Formula, Symmetry, System, Method, Result
Ce3La7Ca3N13, R3, -, r2SCAN, bulk modulus 123 GPa
AlZnLaP2O, Pmn2_1, -, Boltzmann equation in the hybrid HSE06, "relative coherence contribution to the lattice thermal conductivity at 300 K (BTE, HSE06) 5.78 %; lattice thermal conductivity anisotropy ratio κ_max/κ_min at 300 K (BTE, HSE06) 2.12; smallest eigenvalue of κ_lat (HSE06, phonon BTE, T = 300 K) 2.37 W/(m·K); mean relative phonon linewidth at 300 K (BTE, HSE06) 3.05 %; Tr(κph)/3 at 300 K at the HSE06 level 3.5 W/(m·K)"
NiKF5, P2_12_12_1, "(100) face, no spin", r2SCAN, surface formation energy 0.18 J/m^2
Ag3Ba2KTe6, Pmmn, -, r2SCAN+rVV10, theoretical Eg 0.00 eV
CsNb6S8, P-6, -, PBEsol, mean atomic volume 18.1 Å³/atom
Zr4LiC4O, I4/mmm, -, r2SCAN, E_form -1.15 eV/atom
MoTcSi, Pnma, -, r2SCAN, largest atomic magnetic moment 0.42 μB; saturation magnetization 0.00 T; absolute spin polarisation at the Fermi level 0.00 %; energetic preference for ferromagnetism over the lowest-lying alternative ordering -5 meV per magnetic atom
Re2TaTi, Fm-3m, -, r2SCAN, ρ 16.00 g/cm^3; energy relative to competing phases -8 meV per atom; cohesion energy 7.44 eV/atom; DOS(EF) 0.49 per eV per atom